1. SSeZr (space group P2/m): r²SCAN+D3(BJ) average volume per atom 24 Å³ per atom
2. Cu4La3Pt2 (space group C2/m): PBEsol average volume per atom 20 Å³ per atom